Computed values

A F–vacancy defect pair (F$_{\mathrm{O}}$–V$_{\mathrm{O}}$) in beta-Ga$_{2}$O$_{3}$ (in its lowest form at each charge) was studied in HSE06 hybrid DFT (remark: the pair may not be bound; not checked against measurements), where its shift of the defect formation energy on -1.5% hydrostatic volume change, q = +3, Fermi level pinned at the valence band maximum equals 72 meV, its shift of the defect formation energy on +1.5% hydrostatic volume change, q = +3, Fermi level pinned at the valence band maximum equals -90 meV, its change in defect formation energy at -2% biaxial strain in the (001) plane for charge state +3, with the Fermi level at the VBM equals -105 meV, its change in defect formation energy at +2% biaxial strain in the (001) plane for charge state +3, with the Fermi level at the VBM equals 238 meV, its ΔE$_{f}$ (q = +3, E$_{F}$ = E$_{VBM}$) at -1% strain under uniaxial stress along [100] equals -62 meV and its ΔE$_{f}$ (q = +3, E$_{F}$ = E$_{VBM}$) at +1% strain under uniaxial stress along [100] equals 51 meV. Within ωB97X-D3(BJ), the gas-phase reaction WF6 + cyclo[NHSiH2NHSiH2] → W(NHSiH2NHSiH2F)F5 (second reactant: a molecular model of a silazane ring of two Si; surface modeled: silicon nitride) (remark: a structure keeps a stray imaginary mode) is found to have a molar activation entropy from infinitely separated reactants along the singlet reaction path at 1 bar and 298 K of -182.0 J/(mol K) and a zero-point energy of the singlet transition state relative to the separated reactants of 11.9 kJ/mol. An inhibitor layer of 3-hexyne (bound by hexyne + H* → C6H11*) on OH-terminated amorphous SiO$_{2}$ (4.1 OH nm⁻²) (1.45 nm² cell) was studied in optB88-vdW//r2SCAN+rVV10 (remark: r2SCAN+rVV10 missed its lab check on layers' densities and losses; one patch of a glass that a learned potential made; the slab has a lower form; this layer may not form), where its maximum coverage before sites run out or added molecules gain over 0.7 eV less than the first equals 3.4 molecules per nm². a Ge dangling bond back-bonded to three Ge atoms near the GeO$_{2}$/Ge(001) interface (1.5 Å into the Ge from interface 2, total charge 0, reaction: Ge• + H2 → Ge-H + H) was studied in r2SCAN meta-GGA (remark: one path at one site in one model; the released atom ends up bonded, not free; only H's modes are counted; not checked against measurements), where its change in forward barrier height due to zero-point energy, for hydrogen equals -0.124 eV, its zero-point energy of the transition state minus that of the reactant state, with deuterium equals -0.088 eV, its zero-point contribution to the barrier of the back reaction with hydrogen equals -0.134 eV, its zero-point vibrational energy correction to the reverse activation barrier, deuterium isotope equals -0.095 eV, its ZPE correction to the reaction energy (H) equals 0.010 eV and its change in reaction energy due to zero-point energy, deuterated equals 0.007 eV. Within PBE0-D3(BJ)/SMD//B3LYP-D4, the cleavage of the B–O bond in the borosilicate glass model cluster B(OH)$_{2}$-OSi(OH)$_{3}$ by aqueous H$_{3}$PO$_{4}$ (2 further explicit waters, etchant at 1 mol/L, associative path) (remark: this method missed its lab check) is found to have a free energy of the pre-reaction complex with respect to the isolated reactants at 25 °C of 6.1 kJ/mol, a ΔG of TS1 for B-O bond formation at 25 °C with respect to the separate reactants of 30.4 kJ/mol, a Gibbs free energy of the first intermediate (adduct) relative to the separated reactants at 25 °C of 21.2 kJ/mol, a ΔG(IM2) relative to isolated reactants (adduct, T = 25 °C) of 41.1 kJ/mol, a G$_{rel}$ of the 3rd TS (B-O bond-breaking step, T = 25 °C, zero at isolated reactants) of 52.3 kJ/mol and a ΔG(separated reactants → product complex) at 25 °C of 24.7 kJ/mol. the reaction Al(CH3CH(CH2)CH3)2(CH3CH(CH3)O)* → Al(CH3CH(CH2)CH3)2* + CH3CH(CH3)O* on Al-terminated Al3Ti(110) was studied in optB88-vdW//rev-vdW-DF2 (remark: this method puts whole depositions too far uphill), where its surface reaction energy ΔE, each adsorbate in its own cell equals 0.22 eV. Within harmonic transition-state theory on optB88-vdW//rev-vdW-DF2, the reaction Nb(CH3O)5* → Nb(CH3O)4* + CH3O* on Si-terminated NbSi2(10-12) (remark: the same calculation in rev-vdW-DF2 missed its lab check on barriers; the saddle has no imaginary mode on a rigid slab) is found to have a 200 °C forward rate constant, log10(k/s⁻¹) of 12.1, a 300 °C forward rate constant, log10(k/s⁻¹) of 12.3, a 400 °C forward rate constant, log10(k/s⁻¹) of 12.5, a log10 of the reverse rate constant in s⁻¹ at 300 °C, per site at unit coverages of 7.4 and a log10 of the reactive sticking probability at 300 °C of 0.0. Within HSE06 on r2SCAN+rVV10 geometries, wurtzite ZnO doped with 8.33% Ca on the cation sites (stress-free, one quasi-random Zn44Ca4O48 cell) (remark: this method missed its lab check) is found to have a calculated E$_{gap}$ (counting any defect levels) of 2.79 eV. Within ωB97X-D3(BJ), gaseous SiCl2 is found to have a magnitude of the dipole moment of 0.89 D. The reaction B-O + NH3 → B-NH2 + H-O of one molecule with one B-O bond in Si$_{30}$B$_{8}$O$_{72}$ model of borosilicate glass with four B for every 15 Si (mean over 3 typical bonds) was studied in r2SCAN+rVV10 (remark: this method missed its lab check on reaction energies; the glass is a bond-switching model), where its ΔE$_{r}$ with respect to the isolated gas molecule and the empty glass host (exothermic if < 0) equals 0.19 eV. Within r2SCAN meta-GGA, rocksalt YS (r2SCAN structure) is found to have a Sharvin conductance per unit area through the (001) plane of 0.704 ×10¹⁵ S/m², a Sharvin conductance per unit area through the (110) plane of 0.761 ×10¹⁵ S/m² and a Sharvin conductance per unit area through the (111) plane of 0.782 ×10¹⁵ S/m². the gas-phase electron-impact dissociative ionization e + Ir(O)H → IrH⁺ + O + 2e was studied in B2GP-PLYP-D3(BJ)//ωB97X-D3(BJ) (remark: not checked against measurements), where its 0 K thermochemical threshold energy equals 13.67 eV. Within TASK, O vacancy with added H near the amorphous HfO$_{2}$/amorphous InGa$_{3}$Zn$_{2}$O$_{8}$ interface (0.1 Å into the amorphous HfO2 from interface 2) (remark: one site in one model; shallow levels aren't counted; the passivant doesn't stay bonded at the defect; a nearby site is lower; a lower state of another sort isn't counted) is found to have a lowest-formation-energy charge state with the Fermi level at the valence band edge of amorphous InGa$_{3}$Zn$_{2}$O$_{8}$ of 3 e and a thermodynamically stable charge state for E$_{F}$ at the a-InGa$_{3}$Zn$_{2}$O$_{8}$ CBM of 1 e. N migration by the interstitial mechanism in Al in Fm-3m (under 1 bar each of NH3 and H2, as if the solution stayed dilute and no compound formed) was studied in RPBE + harmonic transition-state theory on rescaled r2SCAN geometries and vibrations (remark: the same calculation in r2SCAN missed its lab check on diffusivities; beyond the dilute limit, so only a formal value), where its log₁₀[Φ/(atoms m⁻¹ s⁻¹)] at 100 °C equals 9.6, its log₁₀[Φ/(atoms m⁻¹ s⁻¹)] at 400 °C equals 16.2 and its log₁₀[Φ/(atoms m⁻¹ s⁻¹)] at 800 °C equals 19.4. Within r2SCAN meta-GGA, an O atom (bonded to 4 In; 3.55 Å from the defect) at interstitial H (charge +1; as a hydroxyl; nearest metals Zn at 2.1 Å, Zn at 2.4 Å, In at 2.6 Å, In at 2.7 Å and Zn at 2.7 Å) in a-InZnO (In:Zn = 1:3) (remark: not checked against measurements; a learned potential made the glass; includes a lasting rearrangement of the glass; without the cell's charged background, about 0.2 eV higher per unit of positive charge; with the core hole its sign may differ) is found to have an O 1s XPS binding energy shift (initial-state approximation) referenced to the mean of all O sites in the defect-free film of -0.04 eV and an initial-state contribution to the O 1s binding energy shift, referenced to the same atom with no defect present of -0.12 eV. The reaction [C2H3O2]* + Hf(MeCp)2Me(OMe) → Me* + [C2H3O2]Hf(MeCp)2(OMe)* (Hf(MeCp)2Me(OMe) = methoxo(methyl)bis(methylcyclopentadienyl)hafnium) at a full inhibitor layer of acetic acid (bound by AcOH → C2H3O2* + ½ H2; 6.7 per nm²) on bare copper(111) (1.48 nm² cell) was studied in r2SCAN+rVV10 (remark: not checked against measurements; a product has no bond to the surface, and might desorb), where its reaction energy from the separated reactants to the adsorbed products equals -0.83 eV. cyclo-C(CHCH$_{3}$)CHCHCHCHCH adsorbed on Ru(10$\bar{1}$1) was studied in RPBE//rev-vdW-DF2 (remark: the same calculation in rev-vdW-DF2 missed its lab check), where its formation energy relative to CH$_{4}$(g) and H$_{2}$(g) equals 7.90 eV. The reaction Ru(PhEt)(Et-chd) → Ru(PhEt)* + Et-chd (Ru(PhEt)(Et-chd) = (1-ethyl-1,4-cyclohexadiene)(ethylbenzene)ruthenium) on amorphous Si$_{3}$N$_{4}$ surface with 4.3 NH$_{2}$ nm⁻² and 4.3 NH nm⁻² (1.16 nm² cell, gas at 10 Pa) was studied in transition-state theory on rev-vdW-DF2//r2SCAN+rVV10 (remark: this method missed its lab check on sticking probabilities; a lower path may exist; an approximate top, which may be no true saddle; crowded by its periodic images; its edge-sharing tetrahedra may be unusually reactive; one patch of a glass that a learned potential made; the slab has a lower form), where its log10 of net reaction events per site per second at 150 °C, disregarding competing reactions equals -18.1, its log10 of net reaction events per site per second at 250 °C, disregarding competing reactions equals -14.4, its log10 of net reaction events per site per second at 350 °C, disregarding competing reactions equals -12.0 and its log10 of net reaction events per site per second at 450 °C, disregarding competing reactions equals -10.2. Within HSE06 hybrid DFT, O in an interstitial position in wurtzite GaN in P6$_{3}$mc, no. 186 (net spin 1 μB at charge -1 and 0 μB at charge -2, in a metastable form at charge -2) (remark: one charge is never the lowest (negative U); such values missed their lab check) is found to have a reorganization energy in charge state -1, from the optimized geometry of charge state -2 of 1.16 eV, a HR factor, q = -1, starting at the q = -2 geometry of 30, an effective phonon energy ħΩ in charge state -1, along the -1/-2 configuration coordinate of 36 meV, a reorganization energy in charge state -2, from the optimized geometry of charge state -1 of 1.40 eV, a HR factor, q = -2, starting at the q = -1 geometry of 35 and an effective phonon energy ħΩ in charge state -2, along the -1/-2 configuration coordinate of 38 meV. In-site Y in cubic In$_{2}$O$_{3}$ (charge +1, spin 1/2, on the In site with 6 O at a mean 2.19 Å, about C2 symmetry, nucleus: In with 5 O at 2.10 to 2.20 Å, 2.53 Å from the atom with the most spin, mean of 2 alike) was studied in HSE06 hybrid DFT, where its ¹¹⁵In nuclear quadrupole coupling constant equals -124 MHz, its η equals 0.83, its site spin magnetisation (Voronoi-cell integration) equals -0.003 electrons, its spin-up minus spin-down s occupation in the atom's PAW sphere equals -0.005 electrons, its p-orbital spin population in the atom's PAW sphere equals -0.004 electrons and its d-orbital spin population in the atom's PAW sphere equals 0.004 electrons. the gas-phase fragmentation [AlH$_{2}$(OSiH$_{3}$)]⁺ → [AlH$_{2}$]⁺ + SiH$_{3}$O was studied in ωB97M-V//ωB97X-D3(BJ) (remark: not checked against measurements), where its E$_{diss}$ at 0 K equals 2.49 eV. Within HSE06 on r2SCAN geometries, an O atom (neighbours In at 2.04 Å (which has 5 O), In at 2.14 Å (6 O), In at 2.17 Å (5 O); 5.48 Å from the defect) at an O vacancy holding one H (charge 0; as H on metal; the missing O was bonded to 2 In and 2 Ga; nearest metals Ga at 2.0 Å, In at 2.3 Å, Ga at 2.4 Å, In at 2.4 Å and Ga at 3.4 Å) in a-InGaO (In:Ga = 3:1) (remark: not checked against measurements; a learned potential made the glass; it may ionize in a larger cell; this form is never the stable one in HSE06) is found to have an isotropic hyperfine interaction constant of the ¹⁷O nucleus of -68.1 MHz, an oxygen-17 principal hyperfine parameter A of smallest magnitude of -58.2 MHz, an intermediate-magnitude principal component of the oxygen-17 hyperfine interaction of -58.5 MHz and a largest-magnitude ¹⁷O A-tensor principal component of -87.5 MHz. the dication [Pb(NH$_{3}$)$_{3}$(H$_{2}$O)$_{2}$]²⁺ in water (roughly square pyramidal, singlet) was studied in ωB97M-V/SMD//B3LYP-D4 with 12 explicit outer waters, where its total charge on the outer waters from IAO population analysis equals 0.20 e. Within PBE0-D3(BJ), the gas-phase reaction InH2(OMe) → InH(OMe) + H is found to have a r(In-H), leaving ligand, reactant geometry of 1.714 Å, a total Wiberg-Mayer bond index to the leaving ligand of 0.91, a reciprocal of the compliance constant of the bond that breaks of 194 N/m, a total Bader charge of the departing ligand in the reactant complex of -0.34 e and a D$_{e}$ (frozen fragment geometries) of 295 kJ/mol. Within optB88-vdW//rev-vdW-DF2, the reaction CH3N* → CH3* + N* on Co/Si-terminated CoSi(100) (remark: the same calculation in rev-vdW-DF2 missed its lab check) is found to have a forward barrier E$_{a}$,fwd, referenced to the adsorbed reactant of 1.60 eV. Within optB88-vdW//rev-vdW-DF2, the elementary step *Si$_{2}$H$_{6}$ → 2 *SiH$_{3}$ on Mo(110) in the presence of 2.9 preadsorbed (CH$_{3}$)$_{3}$CN species per nm² (1.75 nm² cell) (remark: the same calculation in rev-vdW-DF2 missed its lab check on clean surfaces' barriers; it may split as it lands; the path may rise further; only an estimate, as no saddle converged) is found to have a forward barrier E$_{a}$,fwd, referenced to the adsorbed reactant of 0.28 eV. O segregated to the coincidence interface between Ru(0001) and N-terminated TaN(0001) in the WC structure (substituting on the most open Ru site, one solute atom per 1.01 nm², matched at 16:13 surface cells, rotated by 13.9°, TaN strained by 2.2% and 2.2%) was studied in r2SCAN meta-GGA (remark: not checked against measurements; an idealized interface, with no sites tried inside the TaN; the solute relaxes over 1 Å off that site), where its energy of the segregated solute minus that of the solute on an interstitial site in bulk Ru equals 0.07 eV. Within PBE0-D3(BJ)//ωB97X-D3(BJ), the gas-phase electron-impact dissociative ionization CrO(OH) + e⁻ → OH⁺ + CrO + 2e⁻ (remark: not checked against measurements) is found to have a 0 K thermochemical threshold energy of 17.34 eV. Within CCSD(T)//ωB97X-D3(BJ), the Br-loss channel forming C$_{2}$H$_{5}$⁻ in DEA to gaseous C$_{2}$H$_{5}$Br (parent molecule: bromoethane) (remark: not checked against measurements) is found to have a 0 K thermochemical threshold energy of 3.16 eV. Within ωB97M-V//PBE0-D3(BJ), the gas-phase reaction GeCl3(NEt2) → GeCl2(NEt2) + Cl is found to have a ΔH$_{diss}$(298 K) of the bond of 368.1 kJ/mol, a ΔG$_{rxn}$ at 298 K and 1 bar of 325 kJ/mol, a ΔG$_{rxn}$ at 500 K and 1 bar of 296 kJ/mol and a ΔG$_{rxn}$ at 700 K and 1 bar of 266 kJ/mol. Na in an interstitial position in zincblende Ge$_{0.5}$Si$_{0.5}$ (ordered model, charge +1, no free-carrier scattering, 1e20 defects/cm³) was studied in PBEsol (partly with r2SCAN force constants) + T-matrix and Boltzmann transport (remark: the same calculation in r2SCAN missed its lab check on dopants that give free carriers; the real, disordered material conducts heat much less well), where its mean phonon-defect scattering rate τ⁻¹ at 0.5 THz from the force-constant perturbation V$_{K}$ alone equals 0.0039 ns⁻¹, its mean phonon-defect scattering rate τ⁻¹ at 1 THz from the force-constant perturbation V$_{K}$ alone equals 0.071 ns⁻¹, its mean phonon-defect scattering rate τ⁻¹ at 1.5 THz from the force-constant perturbation V$_{K}$ alone equals 0.46 ns⁻¹, its mean phonon-defect scattering rate τ⁻¹ at 2 THz from the force-constant perturbation V$_{K}$ alone equals 3.5 ns⁻¹, its mean phonon-defect scattering rate τ⁻¹ at 3 THz from the force-constant perturbation V$_{K}$ alone equals 59 ns⁻¹ and its mean phonon-defect scattering rate τ⁻¹ at 4 THz from the force-constant perturbation V$_{K}$ alone equals 84 ns⁻¹. Within DD-RSH-CAM, Ca on Si's site in diamond cubic Si in Fd-3m is found to have a nearest-neighbour Ca–Si distance, charge state -2 of 2.74 Å and a displacement of Ca from the lattice site in charge state -2 of 1.08 Å.